Q: What does revPBE+D3(BJ) give for a (1 0 1) slab of rutile SnO2 [P42/mnm] (10.8 Å thick) (remark: doubtful: it includes the strain energy of another functional's geometry)?
A: The γ_surf is 1.8 J/m2.

Q: What does GGA-PBEsol give for the (001) surface of HfNbN2 [Pmmn] (15.8 Å film)?
A: The γ_surf is 2.5 J/m2.

Task: estimate the SevenNet-0 (machine-learned potential) result for a (1 0 0) slab of FeAlF5 [Immm] (3.6 Å thick).
Answer: γ_surf 0.4 J/m2

Task: estimate the MACE-MPA-0 (machine-learned potential) result for a (11-20) slab of In2AlSb2As [P3m1] (4.4 Å thick).
Answer: γ_surf 0.4 J/m2

Task: estimate the WC result for a (11-20) slab of GaBSb2 [R3m] (4.0 Å thick) (remark: doubtful: it includes the strain energy of another functional's geometry).
Answer: γ_surf 0.5 J/m2

Q: What does PBEsol+D3(BJ) give for a (0 0 1) slab of ordered Mg0.6Zn0.4O [Immm] (15.0 Å thick) (remark: doubtful: it includes the strain energy of another functional's geometry)?
A: The γ_surf is 2.7 J/m2.

Task: estimate the GGA-PBE result for a (1 1 0) slab of CsCl-type YCu (7.3 Å thick).
Answer: γ_surf 1.1 J/m2

In experiments on Ta (Im-3m), the mean surface energy is 2.5 J/m² (at the melting point).
Task: estimate the GGA-PBE result for the (110) surface of Ta [Im-3m] (11.6 Å film) (remark: doubtful: it includes the strain energy of another functional's geometry).
Answer: γ_surf 2.4 J/m2